{"compound": "hydroxylated anatase TiO2 (001) facet with 4.7 singly coordinated OH groups per nm²", "system": "F atom (bonded to Xe; accepting an H bond from O) of intact adsorbed XeF2, surface concentration Γ = 0.78 nm⁻²", "method": "r2SCAN on r2SCAN+rVV10 geometries", "remark": "the real surface's full reconstruction is left out; at best metastable, as a reacted form is lower", "Bader charge of F (ground state) [e]": -0.60}